Task: estimate the DD-r²SCANH with spin-orbit coupling result for Al5As3Se3 (Pmm2, no. 25).
Answer: energy by which the lowest direct gap exceeds the band gap with the DD-r2SCANH functional 0.00 eV

Task: estimate the derived from AMSET without the carriers' screening of phonons (r²SCAN's bands fitted to HSE06's, with spin-orbit coupling), and from the phonons' Boltzmann equation (r²SCAN) result for KSi (I4_1/acd, no. 142).
Answer: maximum p-type thermoelectric figure of merit at 600 K (κL scaled from 300 K) 0.162

Task: estimate the r²SCAN result for BeAl2S4 (I-4) (temperature: 300).
Answer: κL along c at 300 K (r2SCAN-BTE) 27.27 W m⁻¹ K⁻¹

Task: estimate the HSE result for MnBaTeO6 (P312, no. 149) (remark: without scattering by spins).
Answer: aa component of the lattice thermal conductivity tensor at 300 K (phonon Boltzmann equation, DFT-HSE06) 10.04 W m⁻¹ K⁻¹, b-axis lattice thermal conductivity at 300 K (HSE06, phonon BTE) 10.04 W m⁻¹ K⁻¹, lattice thermal conductivity along the c axis at 300 K (BTE, HSE06) 4.40 W m⁻¹ K⁻¹, mean phonon thermal conductivity κph at 300 K for isotopically pure material (Boltzmann transport, HSE06) 8.26 W m⁻¹ K⁻¹ and largest principal value of the lattice thermal conductivity tensor at 300 K (HSE06, phonon BTE) 10.04 W m⁻¹ K⁻¹

Q: What does r²SCAN+U give for a (101) slab of CaFe2O4-type Co2CaO4 (no spin)?
A: The surface energy σ is 2.26 J/m².

Task: estimate the r²SCAN result for Ho2Ni5B4 (C2/m).
Answer: formation enthalpy -0.55 eV per atom

Task: estimate the AMSET without the carriers' screening of phonons (r²SCAN's bands fitted to HSE06's, with spin-orbit coupling) result for zinc blende BeSe (F-43m, no. 216).
Answer: ratio of POP to total scattering rate for holes in the pristine crystal at T = 600 K 88 %, ratio of the maximum p-type power factor along the best axis to the worst-axis power factor at the same carrier concentration (AMSET, 600 K) 1.0, p-type PF_max (AMSET, best axis, 600 K) 15.3 μW/(cm K²), AMSET-predicted p-type electrical conductivity at a carrier density of 10¹⁹ cm⁻³ and T = 600 K 42 S/cm and AMSET-calculated mobility at 600 K for a hole concentration of 10¹⁹ cm⁻³ 26 cm² V⁻¹ s⁻¹

Q: What does HSEsol give for Cu2HgSiSeS3 (Cm)?
A: The theoretical smallest direct band-gap energy Eg,dir is 1.49 eV, the ρ is 5.63 g/cm³ and the energy above the lowest-energy combination of other phases is 18 meV atom⁻¹.

Task: estimate the HSE06+D3 result for NaCuTe (P4/nmm).
Answer: net spin moment 0.00 Bohr magnetons per atom

Task: estimate the G0W0@r²SCAN result for Mg2SiSe4 (Pnma).
Answer: theoretical difference between the direct and fundamental G0W0 band gaps without excitonic effects 0.00 eV

Q: What does r²SCAN's bands fitted to HSE06's (with spin-orbit coupling) give for ZnMg2SeS2 (Cmc2_1, no. 36)?
A: The band gap used in the calculation (HSE06 with spin-orbit coupling) is 3.79 eV.

Q: What does r²SCAN+U give for wolframite-type MoMnO4 (P2/c, no. 13)?
A: The bulk modulus B is 129 GPa.

Task: estimate the r²SCAN+rVV10 result for Ca5Bi2Sb2 (Cmce).
Answer: bulk modulus B 39 GPa

Q: What does r²SCAN+U give for MnZn3S4 (P3m1, no. 156)?
A: The net spin moment is 0.00 Bohr magnetons per atom.

Task: estimate the AMSET without the carriers' screening of phonons (r²SCAN's bands fitted to HSE06's, with spin-orbit coupling) result for K3As (P6_3/mmc, no. 194).
Answer: relative contribution of polar optical phonons to electron scattering in the pure crystal at 600 K 99 %, best-to-worst-axis S²σ ratio at 600 K from AMSET, at the electron concentration that maximizes the best-axis S²σ 1.3, n-type PF_max at 600 K (AMSET, best axis) 3.1 μW/(cm K²), electrical conductivity at an electron concentration of 10¹⁹ cm⁻³ and 600 K (AMSET) 69 S/cm and μn from AMSET at 600 K and 10¹⁹ electrons/cm³ 43 cm² V⁻¹ s⁻¹

Q: What does r²SCAN give for orthorhombic perovskite SnCdO3?
A: The bulk modulus B is 186 GPa.
Experiment gives SnCdO3 (phase not stated) a bulk modulus of 185 GPa.